Simulation summary

h-BN in P63/mmc, F_i center
functional: DFT-HSE06
remark: a lower state may be missing; the host's gap may be too narrow; this method missed its lab check
(-/0) defect level above the top of the valence band: 0.86 eV
(-/0) defect level below the bottom of the conduction band: 4.65 eV

nitrogen substituting for selenium in a free-standing black-phosphorus-like puckered SnSe monolayer
functional: rev-vdW-DF2
remark: an unsure charge correction; such values missed their lab check
(2-/-) defect level above the top of the valence band: 1.37 eV
(2-/-) defect level below the bottom of the conduction band: -0.36 eV
(-1/-2) charge transition level relative to the vacuum level: -3.16 eV

zincblende GeSi in F-43m, Ga_Si center
functional: DFT-HSE06
remark: may be too deep; not checked against measurements
(-/0) defect level above the top of the valence band: 0.15 eV
(-/0) defect level below the bottom of the conduction band: 0.94 eV

Si, Y_Si center, net spin 1 μB at charge 0 and 0 μB at charge -1
functional: DD-r2SCAN
(-/0) defect level above the top of the valence band: 0.54 eV
(-/0) defect level below the bottom of the conduction band: 0.61 eV

monoclinic ZrO2, Os_Zr center, net spin 3 μB at charge +1 and 2 μB at charge 0
functional: HISS
remark: this method missed its lab check
(0/+) defect level above the top of the valence band: 3.15 eV
(0/+) defect level below the bottom of the conduction band: 2.98 eV

InP, Nb_In center
functional: DD-RSH-CAM
remark: less sure for a partly filled d or f shell; a charge may not be stable
(+/2+) defect level above the top of the valence band: 0.25 eV
(+/2+) defect level below the bottom of the conduction band: 1.21 eV

alpha-GeSe in Pnma, H on Se's site
functional: DD-RSH-CAM
remark: this method missed its lab check
(-/+) defect level above the top of the valence band: 0.76 eV
(-/+) defect level below the bottom of the conduction band: 0.54 eV

interstitially incorporated Ga in amorphous AlN, mean over cells' lowest sites
functional: HSE06 on r2SCAN geometries
remark: not checked against measurements; a learned potential made the glass; charge or spin leaves the guest in some cells
(0/+) defect level above the top of the valence band: 2.86 eV

ferroelectric LiTaO3 in R3c, interstitial Ar
functional: DFT-HSE06
remark: the carriers may be the host's own; a lower state may be missing; the guest may have taken a host atom's site; a charge may not be stable; the host's gap is unsure; this method missed its lab check
(3+/4+) defect level above the top of the valence band: 1.26 eV
(3+/4+) defect level below the bottom of the conduction band: 4.22 eV
(2+/3+) defect level above the top of the valence band: 1.48 eV
(2+/3+) defect level below the bottom of the conduction band: 4.01 eV

GaAs, Mo_Ga center
functional: DFT-HSE06
remark: spin-orbit coupling matters here, and is left out; less sure for a partly filled d or f shell
(0/+) defect level above the top of the valence band: 0.86 eV
(0/+) defect level below the bottom of the conduction band: 0.49 eV
(-/0) defect level above the top of the valence band: 1.14 eV
(-/0) defect level below the bottom of the conduction band: 0.22 eV
experimental value: GaAs (F-43m): defect level below the conduction band = 0.806 eV (for Mo, acceptor, substitutional, Ga site uncertain, luminescence)

nitrogen substituting for oxygen in amorphous indium gallium zinc oxide (In:Ga:Zn = 3:1:1), at an O site originally bonded to Zn at 1.91 Å, Zn at 1.94 Å, In at 2.10 Å
functional: DFT-r2SCAN
remark: a learned potential made the glass; not checked against measurements, and a related check on crystals missed; one site in one model; may include the glass's own relaxation; includes a lasting rearrangement of the glass; in a larger cell the conduction band may take its electrons
(-/+) defect level above the top of the valence band: 0.79 eV

CH_S in free-standing monolayer 1T-SnS2
functional: DFT-HSE06
remark: one charge is never the lowest in HSE06 (negative U); such values missed their lab check
(0/+) defect level above the top of the valence band: 1.49 eV
(0/+) defect level below the bottom of the conduction band: 1.03 eV
(+1/0) charge transition level relative to the vacuum level: -5.95 eV
(-/0) defect level above the top of the valence band: 0.97 eV
(-/0) defect level below the bottom of the conduction band: 1.55 eV
(0/-1) charge transition level relative to the vacuum level: -6.47 eV